Computed values

In2AuSrGe (space group No. 107) by HSE06 -> formation energy from the elements -0.50 eV atom⁻¹
NbTaN (space group No. 129) by TPSS -> formation energy from the elements -0.73 eV atom⁻¹
Pb2Si2CGe3 (space group Cm) by PBEsol -> formation energy from the elements 0.44 eV atom⁻¹
AuCuIn4 (space group P4/mmm) by PBEsol -> formation energy from the elements -0.13 eV atom⁻¹